Calculated properties

Compound  Case  Functional  Result
EtOH adsorbed on α-cristobalite SiO2(101) with 4.9 F per nm²  coverage 0.61 per nm², intact  r2SCAN+rVV10  shortest O-H···O hydrogen bond length, from the adsorbate's H to the acceptor 2.29 Å; largest C-O bond length change upon adsorption 0.010 Å
adsorption system of Fe(CO)₅ on hydroxylated Al₂O₃(0001) (α phase), 15.3 bridging OH nm^-2  molecular adsorbate, areal density 0.73 nm⁻²  r2SCAN+rVV10  shortest H···O hydrogen-bond distance (surface O-H donor) 2.23 Å